crystal  symmetry  theory  result
KAuI₂Br₂  P2₁/c, no. 14  r2SCAN+rVV10  modulus of the gold nuclear quadrupole coupling e²Qq/h 108 MHz; highest Au NQR frequency 55.2 MHz
Sc2Au2Zn15  R-3m  r²SCAN  modulus of the gold nuclear quadrupole coupling e²Qq/h 36.5 MHz; highest Au NQR frequency 18.3 MHz
Zr₆IrAu  I4/mmm, no. 139  r²SCAN  modulus of the gold nuclear quadrupole coupling e²Qq/h 280 MHz; highest Au NQR frequency 140 MHz
Ca2Ir2Sn2B  C2/m  r²SCAN  modulus of the iridium nuclear quadrupole coupling e²Qq/h 113 MHz; highest Ir NQR frequency 57.1 MHz